Computed values

| formula | symmetry | theory | result |
|---|---|---|---|
| MoW5 | C2/m | DFT-r2SCAN | electronic DOS in a window of about ±0.2 eV centered on the Fermi energy 0.425 states/eV per atom |
| O4RuV | Cmmm | DFT-PBEsol | electronic DOS in a window of about ±0.2 eV centered on the Fermi energy 0.577 states/eV per atom; polycrystalline shear modulus in the Voigt-Reuss-Hill approximation 114.7 GPa; VRH Young's modulus 301.9 GPa; ν_H 0.316; polycrystalline P-wave velocity 8.387 km/s; polycrystalline transverse sound velocity 4.352 km/s |